DFT results

We ran HSE06 on trigonal Ba2SrAs2 (P-3m1) ((0001) biaxial strain, ε = +1.5%) and found that its V/N is 37 Å^3/atom. When tetragonal Ba2RuRhSi2 (P-4m2) is calculated with r2SCAN (remark: doubtful: it relaxed to a cell whose proportions differ from the given one's by over 8%; without LO-TO splitting), the ω_max(Γ) is 376 cm⁻¹. We ran r2SCAN on RaPdO3 (P63mc) and found that its hole conductivity effective mass (directional harmonic mean) is 1.839 m0. When L12 Ni3Co (Pm-3m) is calculated with rVV10 (remark: without LO-TO splitting), the ω_max(Γ) is 274 cm⁻¹. We ran rVV10 on monoclinic CdSnO3 (C2/m) and found that its ΘD (elastic) is 222.2 K. When tetragonal Na2CdOTe (P4/mmm) is calculated with r2SCAN+D3(BJ), the strong-absorption edge at α = 10 × 10⁴ cm⁻¹ is 2.012 eV, the reflectance R at λ = 589 nm is 23.34 %, the 589 nm refractive index is 2.766, the extinction coefficient k at 589 nm is 0.500, the 193 nm refractive index is 1.525 and the extinction coefficient k at 193 nm is 1.581. We ran PBEsol on monoclinic MnGaP2O8 (C2) and found that its Hill shear modulus is 24.73 GPa, its Hill Young's modulus EH is 55.04 GPa, its maximum local spin moment is 3.195 μ_B, its Poisson's ratio νH in the Hill approximation is 0.113, its longitudinal acoustic velocity (polycrystalline average) is 4.230 km s⁻¹ and its polycrystalline transverse sound velocity is 2.794 km s⁻¹. We ran PBEsol on triclinic GePb2SiC3Sn (P1) and found that its formation energy per atom is 0.8 eV atom⁻¹. When rhombohedral ZnHgSn2O6 (R3) (same cell size and shape as ZnHgPb2O6) is calculated with PBEsol, the lowest zone-center optical phonon frequency (negative if imaginary) is 43.99 cm⁻¹. We ran SG4 on Ca2LaNbO6 (C2/m) and found that its average high-frequency dielectric constant is 4.726 and its direction-averaged n(0) is 2.174. When cubic Cu3AsSe4 (P-43m) (pressurized to 0.5 GPa) is calculated with LAK, the V/N is 22 Å^3/atom. We ran PBEsol on In2AsP (P4/mmm) and found that its V/N is 21 Å^3/atom. We ran TM on rhombohedral SnTeH2 (R-3m) (remark: doubtful: it includes the strain energy of another functional's geometry) and found that its formation energy per atom is 0.3 eV atom⁻¹. We ran PBEsol on Sc5Ga3N8 (R-3m) and found that its bulk modulus B is 217 GPa. We ran PBEsol on Cs2PdH4 (P42/mnm) (+3.6% uniaxial strain along [001]) (remark: without LO-TO splitting) and found that its ω_max(Γ) is 1865 cm⁻¹. We ran HSE12 on orthorhombic Sc2TiTe4 (Cmmm) and found that its electronic density of states near the Fermi level (within about 0.2 eV) is 0.163 states/eV per atom, its DOS spin polarization near EF is 61.85 % and its maximum local spin moment is 1.512 μ_B. When tetragonal HfVTi2N4 (I4/mmm) is calculated with PBEsol (remark: not the ground state; doubtful), the bulk modulus B is 297 GPa. When tetragonal ZnBeSi2As4 (I-4) is calculated with r2SCAN+rVV10, the hole conductivity effective mass (directional harmonic mean) is 0.223 m0. When La3H2FCl6 (Cm) is calculated with HSE06+D3(BJ), the CBM effective mass is 0.99 m0. When tetragonal VAu4 (I4/mmm) ((001) biaxial strain, ε = +3%) is calculated with r2SCAN-L, the V/N is 17 Å^3/atom. When half-Heusler HfCoBi is calculated with PBEsol, the total (electronic + ionic) dielectric constant is 28. When ZrPt2In (Pmmm) is calculated with r2SCAN+SOC, the electronic density of states near the Fermi level (within about 0.2 eV) is 0.521 states/eV per atom and the Fermi velocity averaged over the Fermi surface is 4.708 10⁵ m/s. When orthorhombic Hf2CoN (Cmcm) (-2.4% uniaxial deformation along [010]) is calculated with HSEsol, the V/N is 13 Å^3/atom. When rhombohedral HfS2 (R-3m) (pressurized to 1.5 GPa) is calculated with PET-OMat-S+D3(BJ) (machine-learned potential), the V/N is 21 Å^3/atom.